At the r2SCAN+D4 level, hexagonal Ca$_{3}$Sb$_{2}$P (space group P6$_{3}$) shows a spectral reflectance at 589 nm of 34.38 %, a refractive index at 589 nm of 3.750, an extinction coefficient k at 589 nm of 0.543, a refractive index at 193 nm of 1.587 and an extinction coefficient k at 193 nm of 1.690.
According to r²SCAN, a (110)-oriented surface of tetragonal Zn$_{2}$PdCo (space group P4/mmm) (4.1 Å thick) has an electronic DOS in a window of about ±0.2 eV centered on the Fermi energy of 0.424 states/eV per atom, a spin polarization ratio near the Fermi energy of -13.14 % and a largest local spin magnetic moment μ$_{spin}$ of 1.937 Bohr magnetons.
At the r²SCAN level, a (11$\bar{2}$0)-oriented surface of rhombohedral Ge$_{3}$C (space group R$\bar{3}$m) (7.3 Å thick) shows an electronic DOS in a window of about ±0.2 eV centered on the Fermi energy of 0.329 states/eV per atom.
According to LAK, rutile VO2 (space group P42/mnm) has an electronic DOS in a window of about ±0.4 eV centered on the Fermi energy of 0.430 states/eV per atom, a spin polarization ratio near the Fermi energy of 99.86 % and a largest local spin magnetic moment μ$_{spin}$ of 1.122 Bohr magnetons.
At the TM level, the (010) surface of Pd4Te (space group Fdd2) (9.9 Å film) (remark: doubtful: it includes the strain energy of another functional's geometry) shows an E$_{surf}$ of 1.58 J/m^2.
According to MS1, a substitutional lead impurity at the bismuth site in monoclinic Bi$_{2}$Se$_{3}$O$_{10}$ (space group C2/c) (1 of 4 replaced) has a total magnetic moment per cell of 1 Bohr magnetons and a largest local spin magnetic moment μ$_{spin}$ of 0.302 Bohr magnetons.
At the HISS level, a (11$\bar{2}$0)-oriented surface of trigonal Ag$_{2}$CaSrAs$_{2}$ (space group P$\bar{3}$m1) (6.7 Å thick) shows a calculated direct gap E$_{g}$,dir of 0.675 eV.
At the HSE level, a substitutional lead impurity at the yttrium site (site 2 of 3) in B-type Y$_{2}$O$_{3}$ (1 of 12 replaced) shows a length of lattice vector a of 14.05 Å, a lattice constant b of 3.487 Å, a c of 8.606 Å, an avg. dopant–NN distance (7 neighbors) of 2.458 Å and a relative variation of the volume per atom of 1.190 %.
At the mBEEF level, monoclinic Cr$_{3}$Rb$_{2}$CsSe$_{6}$ (space group Cm) (remark: doubtful) shows a m$_{e}$* of 0.51 m₀.
At the HSE level, the (10-10) face of MnY6As2 (space group P-62m) (6.7 Å slab) (remark: doubtful: it includes the strain energy of another functional's geometry) shows an E$_{surf}$ of 0.84 J/m^2.
At the r²SCAN level, tetragonal CdPt$_{5}$P (space group P4/mmm) shows a length of lattice vector a of 3.935 Å and a c of 7.101 Å.
According to r2SCAN+SOC, a substitutional tantalum impurity at the niobium site in tetragonal PtRh$_{2}$Nb (space group P4/mmm) (1 of 8 replaced) (remark: doubtful: it includes the strain energy of another functional's geometry) has a ΔE$_{sub}$ of -0.28 eV.